Compound	Space group	Case	Method	Result
Rb2MgNiF6	P4/mmm	-	r2SCAN+U shifted to the HSE06 gap	zero-frequency electronic refractive index 1.50; ε∞ 2.25; n at 589 nm 1.51; Δn(λ → ∞) 0.008; birefringence value (Δn) at λ = 589 nm 0.010; Abbe's number 95
NbVCoPt	Pmmm	-	r2SCAN	ε1 at 633 nm -2.2; imaginary part of the dielectric function at 633 nm 28
Cs3VF8	P63mc	-	r2SCAN shifted to the HSE06 gap	computed absorption onset relative to the band gap 0.06 eV; threshold energy for direct absorption of 10 per micrometer 1.99 eV; ideal solar cell efficiency for a 0.5 μm thick absorber with direct absorption only 14.6 %
Fr2KYAt6	Fm-3m	-	r2SCAN+rVV10	Y–At nearest-neighbor distance 3.08 Å; K–At nearest-neighbor distance 3.34 Å; Fr–At nearest-neighbor distance 4.54 Å
TbHP4O12	P21/c	-	r2SCAN	Tb 5d orbital occupancy per atom 1.1; centroid of the occupied Tb 5d PDOS (E_VBM = 0) -3.36 eV; H 1s orbital occupancy per atom 0.4; centroid of the occupied H 1s PDOS (E_VBM = 0) -7.27 eV; P 3p orbital occupancy per atom 1.1; centroid of the occupied P 3p PDOS (E_VBM = 0) -5.64 eV
NiCu4Au3	I4/mmm	-	r2SCAN	interband part of Im ε(ω) at a photon energy of 0.5 eV 26; interband part of Im ε(ω) at a photon energy of 0.75 eV 42; interband part of Im ε(ω) at a photon energy of 1 eV 46; interband part of Im ε(ω) at a photon energy of 1.25 eV 36; interband part of Im ε(ω) at a photon energy of 1.5 eV 22; interband part of Im ε(ω) at a photon energy of 2 eV 14
SrPdAuGa2	I-4m2	-	r2SCAN	Au–Ga nearest-neighbor distance 2.57 Å; Pd–Ga nearest-neighbor distance 2.57 Å; Sr–Pd nearest-neighbor distance 3.39 Å
La2RuRh3As4	P-4m2	-	r2SCAN	average QTAIM atomic volume of La 20.6 Å³; average QTAIM atomic volume of Ru 18.6 Å³; average QTAIM atomic volume of Rh 18.3 Å³; average QTAIM atomic volume of As 17.6 Å³
CaYRh6B4	Pmmm	-	r2SCAN	average QTAIM atomic volume of Ca 12.5 Å³; average QTAIM atomic volume of Y 14.2 Å³; average QTAIM atomic volume of Rh 16.5 Å³; average QTAIM atomic volume of B 7.7 Å³
ScTc2Be9	P63/mmc	-	r2SCAN	Sc 3d projected DOS at the Fermi level (states/eV per Sc atom) 0.20; Tc 4d projected DOS at the Fermi level (states/eV per Tc atom) 0.83
hollandite KRu4O8	-	99Ru nuclear gamma resonance (NGR) spectrum	r2SCAN	Ru IS vs. Ru metal -0.33 mm/s; Ru quadrupole coupling constant 0.73 mm/s; Vzz at the Ru nucleus 9.41 ×10²¹ V/m²; electric field gradient asymmetry η at the ruthenium nucleus 0.64
K3Cd2Cl2F5	I4/mmm	-	r2SCAN	energy above the ground-state hull 8 meV atom⁻¹; energy of cohesion 3.48 eV per atom; calculated density 3.56 g/cm³
LaRuSn2	P21/m	99Ru nuclear gamma resonance (NGR) spectrum	r2SCAN	Ru IS vs. Ru metal -0.52 mm/s; Ru quadrupole coupling constant -0.43 mm/s; Vzz at the Ru nucleus -5.59 ×10²¹ V/m²; electric field gradient asymmetry η at the ruthenium nucleus 0.45
RhPd8Ag2	C2/m	-	r2SCAN	μ_Rh 1.37 Bohr magnetons
Fe2Ni3	C2/m	-	r2SCAN	ε1 at 633 nm -5.6; imaginary part of the dielectric function at 633 nm 29
Be2ZnH6	Ibam	-	HSE06	computed band gap Eg 6.00 eV